Simulation summary

Hf2VSe4Te2 [C2/m] (at 1.5 GPa) was studied in PBEsol+DMFT, where its maximum PM-phase persistent d-shell moment equals 1.765 Bohr magnetons, its maximum instantaneous local moment of a d shell equals 2.331 Bohr magnetons and its mass enhancement factor equals 2.520.
Within PBEsol+DMFT, MnOs4Co2Pd [I4/mmm] is found to have a maximum PM-phase persistent d-shell moment of 2.487 Bohr magnetons and a maximum instantaneous local moment of a d shell of 2.925 Bohr magnetons.
MnTe2 [Fd-3m] was studied in PBEsol+DMFT, where its maximum PM-phase persistent d-shell moment equals 3.279 Bohr magnetons and its maximum instantaneous local moment of a d shell equals 3.482 Bohr magnetons.
Pt7Fe2Mn5 [#123] was studied in PBEsol+DMFT (remark: not the ground state), where its maximum PM-phase persistent d-shell moment equals 3.952 Bohr magnetons and its maximum instantaneous local moment of a d shell equals 4.054 Bohr magnetons.
NiPdFe [#63] was studied in PBEsol+DMFT, where its maximum PM-phase persistent d-shell moment equals 2.574 Bohr magnetons and its maximum instantaneous local moment of a d shell equals 2.791 Bohr magnetons.
InAuNi [#74] (+0.8% axial strain in the [010] direction) was studied in PBEsol+DMFT, where its maximum PM-phase persistent d-shell moment equals 0.066 Bohr magnetons, its maximum instantaneous local moment of a d shell equals 0.980 Bohr magnetons and its mass enhancement factor equals 1.310.
Within PBEsol+DMFT, CuFeHf4P2 [#6] (+3% axial strain in the [001] direction) is found to have a maximum PM-phase persistent d-shell moment of 0.387 Bohr magnetons, a maximum instantaneous local moment of a d shell of 1.770 Bohr magnetons and a mass enhancement factor of 1.186.
PtCr2WC [#123] ((001) biaxial strain, ε = +0.5%) was studied in PBEsol+DMFT, where its maximum PM-phase persistent d-shell moment equals 0.861 Bohr magnetons, its maximum instantaneous local moment of a d shell equals 2.198 Bohr magnetons and its mass enhancement factor equals 1.728.
AlCu5Co2 [#166] (+1.5% axial strain in the [0001] direction) was studied in PBEsol+DMFT, where its maximum PM-phase persistent d-shell moment equals 0.972 Bohr magnetons, its maximum instantaneous local moment of a d shell equals 1.650 Bohr magnetons and its mass enhancement factor equals 2.581.
RuYF6 [R-3m] was studied in PBEsol+DMFT, where its maximum PM-phase persistent d-shell moment equals 0.965 Bohr magnetons and its maximum instantaneous local moment of a d shell equals 1.242 Bohr magnetons.
Within PBEsol+DMFT, TaCo4Cu [F-43m] (+3% biaxial strain in the (001) plane) is found to have a maximum PM-phase persistent d-shell moment of 0.394 Bohr magnetons, a maximum instantaneous local moment of a d shell of 1.484 Bohr magnetons and a mass enhancement factor of 1.668.
BaNiCl6 [R-3m] (at 4 GPa) was studied in PBEsol+DMFT, where its maximum PM-phase persistent d-shell moment equals 0.020 Bohr magnetons and its maximum instantaneous local moment of a d shell equals 1.157 Bohr magnetons.